Calculated properties

Compound; System; Theory; Remark; Isotropic average Tr(A)/3 of the ⁶⁹Ga hyperfine tensor [MHz]; Principal value of A(⁶⁹Ga) with the smallest magnitude [MHz]; Principal value of A(⁶⁹Ga) with the second-largest magnitude [MHz]; Principal ⁶⁹Ga HFCC (largest in magnitude) [MHz]
low-density amorphous InGaZnO4 (5.24 g/cm³); "Ga atom (neighbours O at 1.82, 1.83, 1.87 and 1.97 Å; nearest metal Ga at 2.98 Å; 4.3 Å from the defect) at an O vacancy (charge +1; the missing O was bonded to 1 In and 3 Zn; nearest metals In at 1.9 Å, Zn at 2.3 Å, Zn at 2.3 Å, Zn at 2.5 Å and Ga at 3.8 Å)"; r2SCAN; "not checked against measurements; a learned potential made the glass; this method's Ga and In couplings were 30 to 70% too small in two measured radicals; the isotropic part lacks core polarization; this form is never the stable one in HSE06"; 56.9; 54.5; 55.6; 60.5